potassium niobium oxide (KNbO3) in P4mm, Ni(Nb) center, 25% Ni-doped
functional: DD-r2SCANH
remark: doubtful
net spin magnetic moment per cell: 0.500 μB
maximum local spin moment: 0.063 μB

Al3P2As in P-4m2, neutral V(Al) center (site 4 of 4), calculated in a cell of 48 atoms
functional: DD-r2SCANH
remark: doubtful
net spin magnetic moment per cell: 0.500 μB
maximum local spin moment: 0.054 μB

chalcopyrite ZnGeP2 in I-42d, Re substituting for Ge, 1 in 8
functional: PBEsol
remark: doubtful
net spin magnetic moment per cell: 0.106 μB
maximum local spin moment: 0.037 μB

h-BN in P63/mmc, Pb substituting for B, 1 in 24
functional: LDA
net spin magnetic moment per cell: 1 μB
maximum local spin moment: 0.095 μB

Cd5ZnSe5Te in Pmm2, Au(Cd) center (site 5 of 5), substitution level 1/10
functional: r2SCAN
remark: doubtful
net spin magnetic moment per cell: 0.407 μB
maximum local spin moment: 0.108 μB

CsB2TaO6 in Pmn21, P(O) center (site 1 of 4), substitution level 1/24
functional: SCAN+rVV10
net spin magnetic moment per cell: 1 μB
maximum local spin moment: 0.357 μB

K2AsHF6 in P1, neutral V(F) center (site 2 of 6), calculated in a cell of 30 atoms
functional: PBEsol
net spin magnetic moment per cell: 1 μB
maximum local spin moment: 0.205 μB

strontium lead selenide (SrPbSe2) in P4/mmm, In(Pb) center, substitution level 1/8
functional: TASK
remark: doubtful
net spin magnetic moment per cell: 0.500 μB
maximum local spin moment: 0.189 μB

rhombohedral LiNbO3 in R3c, Gd(Nb) center, substitution level 1/8
functional: HSE06
net spin magnetic moment per cell: 5 μB
maximum local spin moment: 6.832 μB

cesium chromium vanadium chloride (CsCrVCl6) in P312, neutral Li(i) center, calculated in a cell of 27 atoms
functional: SCAN+rVV10
net spin magnetic moment per cell: 19 μB
maximum local spin moment: 3.299 μB

SrSeO3 in Pnma, Fe(Se) center, substitution level 1/8
functional: r2SCAN+rVV10
net spin magnetic moment per cell: 4 μB
maximum local spin moment: 2.891 μB

EuHBr in P4/nmm, Na(Eu) center, 25% Na-doped
functional: mTASK
net spin magnetic moment per cell: 20 μB
maximum local spin moment: 6.428 μB

LiNbO3-type ZnSnO3, Ag(Sn) center, substitution level 1/8
functional: LDA
net spin magnetic moment per cell: 0.999 μB
maximum local spin moment: 0.323 μB

thortveitite-type Sc2Ge2O7, Re(Ge) center, substitution level 1/6
functional: r2SCAN
net spin magnetic moment per cell: 1 μB

LiTiP2O7 in P21, neutral O vacancy (site 6 of 7), 44-atom cell
functional: r2SCAN
net spin magnetic moment per cell: 4 μB
maximum local spin moment: 0.773 μB

wolframite-type ScTaO4 in P2/c, Ru(Sc) center, substitution level 1/4
functional: r2SCAN+rVV10
net spin magnetic moment per cell: 1 μB
maximum local spin moment: 0.705 μB